formula; symmetry; case; theory; result
C15 HfW2; -; -; LDA; "density of states within about 0.2 eV of the Fermi level 0.422 states/eV per atom; shear modulus (Hill average) 93.96 GPa; Young's modulus (Hill average) 250.4 GPa; elastic constant C11 357.8 GPa; elastic constant C12 194.6 GPa; elastic constant C44 103.3 GPa"
Ru7Co; Fm-3m; -; PBEsol; volume 13.0 Å³ per atom
In5Ga3Se8; P3m1; -1% uniaxial strain along [11-20]; r2SCAN+D3(BJ); "energy relative to the unstrained cell 0.654 meV/atom; uniaxial stress, positive in tension -0.731 GPa"
MnCo3; P63/mmc; +2% biaxial strain in the (0001) plane; MEAM (force field); "energy relative to the unstrained cell 8.423 meV/atom; mean in-plane stress, positive in tension 5.808 GPa"